antipolar Pbca-Hf₀.₅Zr₀.₅O₂ with 6.25% of the host cations replaced by gallium and 1.56% of the oxygen sites left vacant to compensate (in-plane cell vectors of the polar phase's (111) plane scaled by +3% biaxial strain, own orientation of lowest energy, one special quasi-random Hf₁₅Zr₁₅Ga₂O₆₃ cell) was studied in DFT-PBEsol (remark: not checked against measurements), where its shortest pseudocubic lattice parameter equals 5.072 Å, its intermediate edge length of the pseudocubic cell equals 5.116 Å and its longest pseudocubic lattice constant equals 5.270 Å.
tetragonal (P42/nmc) ZrO₂:In with In at a cation-site fraction of 6.25% and compensating V_O at an O-site fraction of 1.56% (in-plane cell vectors of the polar phase's (111) plane scaled by +2% biaxial strain, own orientation of lowest energy, one special quasi-random Zr₃₀In₂O₆₃ cell) was studied in DFT (r2SCAN) (remark: not checked against measurements; the tetragonal cell is distorted, and is tetragonal only on average), where its shortest pseudocubic lattice parameter equals 5.132 Å, its intermediate edge length of the pseudocubic cell equals 5.136 Å and its longest pseudocubic lattice constant equals 5.265 Å.
Within DFT-PBEsol, La-doped m-ZrO₂ (P21/c), 6.25 cat% La, with 1.56% compensating O vacancies (in-plane cell vectors of the polar phase's (001) plane scaled by 0% biaxial strain, own orientation of lowest energy, one special quasi-random Zr₃₀La₂O₆₃ cell) (remark: not checked against measurements) is found to have a shortest pseudocubic lattice parameter of 5.076 Å, an intermediate edge length of the pseudocubic cell of 5.284 Å and a longest pseudocubic lattice constant of 5.302 Å.
tetragonal (P42/nmc) HfO₂ doped with Ta on 12.5% of the cation sites and charge-compensating vacancies on 3.12% of the cation sites (zero stress, one Hf₂₇Ta₄O₆₄ special quasirandom structure (SQS)) was studied in r2SCAN+rVV10 (remark: not checked against measurements; the tetragonal cell is distorted, and is tetragonal only on average), where its shortest pseudocubic lattice parameter equals 5.036 Å, its intermediate edge length of the pseudocubic cell equals 5.051 Å and its longest pseudocubic lattice constant equals 5.187 Å.
Within r2SCAN+rVV10, tetragonal (P42/nmc) HfO₂ co-doped with 12.5 at.% Sc and 12.5 at.% Ta (cation basis) (zero stress, one Hf₂₄Sc₄Ta₄O₆₄ special quasirandom structure (SQS)) (remark: not checked against measurements; the tetragonal cell is distorted, and is tetragonal only on average) is found to have a shortest pseudocubic lattice parameter of 5.040 Å, an intermediate edge length of the pseudocubic cell of 5.044 Å and a longest pseudocubic lattice constant of 5.190 Å.
Within DFT (r2SCAN), Si-doped monoclinic (P21/c) HfO₂ with 6.25% of the cation sites substituted, the dopants filling adjacent cation planes in turn, normal to the polar phase's c axis (Hf₃₀Si₂O₆₄ supercell, cell shape and volume relaxed to zero stress) (remark: not checked against measurements) is found to have a shortest pseudocubic lattice parameter of 5.095 Å, an intermediate edge length of the pseudocubic cell of 5.115 Å and a longest pseudocubic lattice constant of 5.342 Å.
Within DFT (LDA), antipolar Pbca-HfO₂ with 6.25% of the host cations replaced by aluminum and 6.25% by tantalum (zero stress, one Hf₂₈Al₂Ta₂O₆₄ special quasirandom structure (SQS)) (remark: not checked against measurements) is found to have a shortest pseudocubic lattice parameter of 4.918 Å, an intermediate edge length of the pseudocubic cell of 4.977 Å and a longest pseudocubic lattice constant of 5.147 Å.
Within DFT (r2SCAN), antipolar Pbca-ZrO₂ with 9.38% of the host cations replaced by beryllium and 4.69% of the oxygen sites left vacant to compensate (zero stress, one Zr₂₉Be₃O₆₁ special quasirandom structure (SQS)) (remark: not checked against measurements) is found to have a shortest pseudocubic lattice parameter of 5.078 Å, an intermediate edge length of the pseudocubic cell of 5.101 Å and a longest pseudocubic lattice constant of 5.228 Å.
tetragonal (P42/nmc) ZrO2 with Sc on 6.25% of the cation sites and V on 6.25% of the cation sites (stress-free, one quasi-random Zr28Sc2V2O64 cell) was studied in DFT (LDA) (remark: not checked against measurements), where its shortest pseudocubic lattice parameter equals 5.021 Å, its intermediate edge length of the pseudocubic cell equals 5.043 Å and its longest pseudocubic lattice constant equals 5.105 Å.
Within DFT (LDA), monoclinic ZrO₂, space group P21/c, with Ba on 3.12% and Nb on 6.25% of cation sites (zero stress, one Zr₂₉Nb₂BaO₆₄ special quasirandom structure (SQS)) (remark: not checked against measurements) is found to have a shortest pseudocubic lattice parameter of 5.094 Å, an intermediate edge length of the pseudocubic cell of 5.196 Å and a longest pseudocubic lattice constant of 5.232 Å.
Within DFT-PBEsol, monoclinic HfO₂ (P21/c) (film constrained in plane to the (001) net of the polar phase, biaxially strained by +3%, in its own energetically favored orientation) (remark: not checked against measurements) is found to have a shortest pseudocubic lattice parameter of 5.075 Å, an intermediate edge length of the pseudocubic cell of 5.168 Å and a longest pseudocubic lattice constant of 5.385 Å.
Within DFT (r2SCAN), antipolar orthorhombic Hf₀.₅Zr₀.₅O₂ (Pbca) with 3.12% of the cations replaced by Gd and 1.56% of the anions by F (zero stress, one Zr₁₆Hf₁₅GdO₆₃F special quasirandom structure (SQS)) (remark: not checked against measurements) is found to have a shortest pseudocubic lattice parameter of 5.039 Å, an intermediate edge length of the pseudocubic cell of 5.097 Å and a longest pseudocubic lattice constant of 5.260 Å.
monoclinic (P21/c) Hf0.5Zr0.5O2 with Se on 3.12% of the anion sites (stress-free, one quasi-random Hf16Zr16O62Se2 cell) was studied in DFT (r2SCAN) (remark: not checked against measurements), where its shortest pseudocubic lattice parameter equals 5.166 Å, its intermediate edge length of the pseudocubic cell equals 5.269 Å and its longest pseudocubic lattice constant equals 5.274 Å.
tetragonal (P42/nmc) Hf₀.₅Zr₀.₅O₂ co-doped with 12.5 at.% Lu and 12.5 at.% Ta (cation basis) (zero stress, one Hf₁₂Zr₁₂Lu₄Ta₄O₆₄ special quasirandom structure (SQS)) was studied in hybrid DFT (HSE06) (remark: not checked against measurements), where its shortest pseudocubic lattice parameter equals 5.085 Å, its intermediate edge length of the pseudocubic cell equals 5.098 Å and its longest pseudocubic lattice constant equals 5.193 Å.
Hf₀.₅Zr₀.₅O₂:Sn (6.25 cat%) in the monoclinic P21/c phase (in-plane cell vectors of the polar phase's (001) plane scaled by 0% biaxial strain, own orientation of lowest energy, one special quasi-random Hf₁₅Zr₁₅Sn₂O₆₄ cell) was studied in DFT (r2SCAN) (remark: not checked against measurements), where its shortest pseudocubic lattice parameter equals 5.047 Å, its intermediate edge length of the pseudocubic cell equals 5.275 Å and its longest pseudocubic lattice constant equals 5.287 Å.
antipolar orthorhombic (Pbca) HfO2 with Fe on 6.25% of the cation sites and compensating vacancies on 1.56% of the O sites (stress-free, one quasi-random Hf30Fe2O63 cell) was studied in DFT (r2SCAN) (remark: not checked against measurements), where its shortest pseudocubic lattice parameter equals 5.001 Å, its intermediate edge length of the pseudocubic cell equals 5.065 Å and its longest pseudocubic lattice constant equals 5.212 Å.
(Sc,Ta)-codoped Hf₀.₅Zr₀.₅O₂ in the non-polar Pbcn phase, with Sc on 12.5% and Ta on 12.5% of cation sites (zero stress, one Hf₁₂Zr₁₂Sc₄Ta₄O₆₄ special quasirandom structure (SQS)) was studied in DFT (r2SCAN) (remark: not checked against measurements), where its shortest pseudocubic lattice parameter equals 4.904 Å, its intermediate edge length of the pseudocubic cell equals 5.212 Å and its longest pseudocubic lattice constant equals 5.727 Å.
tetragonal (P42/nmc) Hf₀.₅Zr₀.₅O₂ co-doped with 6.25 at.% La and 6.25 at.% Ta (cation basis) (in-plane cell vectors of the polar phase's (001) plane scaled by -2% biaxial strain, own orientation of lowest energy, one special quasi-random Hf₁₄Zr₁₄La₂Ta₂O₆₄ cell) was studied in r2SCAN+rVV10 (remark: not checked against measurements), where its shortest pseudocubic lattice parameter equals 4.977 Å, its intermediate edge length of the pseudocubic cell equals 5.167 Å and its longest pseudocubic lattice constant equals 5.235 Å.
antipolar Pbca HfO₂ with a cation-site Si fraction of 6.25% and an uncompensated O-site vacancy fraction of 3.12% (zero stress, one Hf₃₀Si₂O₆₂ special quasirandom structure (SQS)) was studied in DFT-PBEsol (remark: not checked against measurements), where its shortest pseudocubic lattice parameter equals 4.970 Å, its intermediate edge length of the pseudocubic cell equals 5.048 Å and its longest pseudocubic lattice constant equals 5.193 Å.
Within DFT-PBEsol, polar orthorhombic (Pca21) Hf0.5Zr0.5O2 with Y on 6.25% of the cation sites and compensating vacancies on 1.56% of the O sites (clamped to the polar phase's (111) plane at -3% biaxial strain, in its own lowest orientation, one quasi-random Hf15Zr15Y2O63 cell) (remark: not checked against measurements) is found to have a shortest pseudocubic lattice parameter of 5.014 Å, an intermediate edge length of the pseudocubic cell of 5.048 Å and a longest pseudocubic lattice constant of 5.180 Å.
Within DFT (LDA), tetragonal (P42/nmc) HfO2 with Gd on 6.25% of the cation sites and compensating vacancies on 1.56% of the O sites (clamped to the polar phase's (111) plane at -1% biaxial strain, in its own lowest orientation, one quasi-random Hf30Gd2O63 cell) (remark: not checked against measurements; the tetragonal cell is distorted, and is tetragonal only on average) is found to have a shortest pseudocubic lattice parameter of 5.037 Å, an intermediate edge length of the pseudocubic cell of 5.059 Å and a longest pseudocubic lattice constant of 5.096 Å.
tetragonal (P42/nmc) HfO₂ co-doped with 6.25 at.% Lu and 6.25 at.% Ta (cation basis) (zero stress, one Hf₂₈Lu₂Ta₂O₆₄ special quasirandom structure (SQS)) was studied in DFT (r2SCAN) (remark: not checked against measurements; the tetragonal cell is distorted, and is tetragonal only on average), where its shortest pseudocubic lattice parameter equals 5.076 Å, its intermediate edge length of the pseudocubic cell equals 5.076 Å and its longest pseudocubic lattice constant equals 5.210 Å.
Within DFT-PBEsol, antipolar orthorhombic (Pbca) ZrO2 with Ge on 6.25% of the cation sites (clamped to the polar phase's (001) plane at +3% biaxial strain, in its own lowest orientation, one quasi-random Zr30Ge2O64 cell) (remark: not checked against measurements) is found to have a shortest pseudocubic lattice parameter of 4.885 Å, an intermediate edge length of the pseudocubic cell of 5.184 Å and a longest pseudocubic lattice constant of 5.437 Å.
Within DFT (r2SCAN), tetragonal (P42/nmc) Hf0.5Zr0.5O2 with Ga on 12.5% of the cation sites and compensating vacancies on 3.12% of the O sites (clamped to the polar phase's (001) plane at +2% biaxial strain, in its own lowest orientation, one quasi-random Hf14Zr14Ga4O62 cell) (remark: not checked against measurements; the tetragonal cell is distorted, and is tetragonal only on average) is found to have a shortest pseudocubic lattice parameter of 5.029 Å, an intermediate edge length of the pseudocubic cell of 5.127 Å and a longest pseudocubic lattice constant of 5.377 Å.